Computed values

## La2SbH3 (space group #164)
r²SCANh results
computed least direct gap: 1.85 eV
computed band gap with spin-orbit coupling: 1.33 eV
density: 6.01 g/cm³
energy above competing phases: 23 meV/atom

## KBaBi (space group F-43m)
HSE06 results
computed band gap: 1.27 eV

## ZnB2O4 (space group C2)
HSE06 results
computed least direct gap: 5.87 eV
density: 3.64 g/cm³
energy above competing phases: 91 meV/atom
lab value: ZnB2O4 (phase not stated): density = 4.2 g/cm³ (single crystal)

## CrNiRbF6 (space group #131)
r²SCAN results
density: 4.17 g/cm³
energy above competing phases: 66 meV/atom
cohesive energy: 4.37 eV/atom

## Be2B2O5 (space group #37)
r²SCAN results
computed least direct gap: 7.96 eV

## NiFeKAs2 (space group #51)
r²SCAN results
density: 4.82 g/cm³
cohesive energy: 3.60 eV/atom
states at Fermi level: 0.32 per eV per atom

## CuBaLiS2 (space group #129)
r²SCAN+rVV10 results
energy of formation: -1.50 eV per atom

## Cu2MgScSe4 (space group I-42m)
PBE results
net moment: 0.00 μB per atom